First-principles data

Crystal  Case  Functional  Remark  Stable charge across the gap of Si [e]
V_O–2H complex near the Si4O5N2/Si(001) interface  0.6 Å into the amorphous Si4O5N2 from interface 1  r2SCAN  one site in one model; shallow levels aren't counted  0.00
a Si dangling bond (backed by two N and one O) with B in place of the Si near the interface of Si2N2O on Si(001)  3.5 Å into the amorphous Si2N2O from interface 1  HISS  one site in one model; shallow levels aren't counted  0.00
interstitial O near the interface of Hf0.5Zr0.5O2/SiO2 on Si(001)  0.6 Å into the Si from interface 1, the upper (001) face of Si against SiO2, bonded to 2 Si at charge 0, bonded to 2 Si at charge -2  HISS  one site in one model; shallow levels aren't counted; the defect moves or rebonds away from this site  0.00
a Si dangling bond (backed by two O and one Si) with added CH3 near the interface of SiO2 on Si(110)  1.4 Å into the amorphous SiO2 from interface 1  HISS  one site in one model; shallow levels aren't counted; a lower structure may be missing  0.00
interstitial O near the interface of HfO2 on Si(001)  8.0 Å into the Si from interface 2, the lower (001) face of Si against HfO2, bonded to 2 Si at charge 0  TASK  one site in one model; shallow levels aren't counted  0.00
O vacancy with added H and OH near the interface of HfO2/SiO2 on Si(001)  0.1 Å into the amorphous SiO2 from interface 1, the upper (001) face of Si against SiO2  HISS  one site in one model; shallow levels aren't counted; a lower structure may be missing  0.00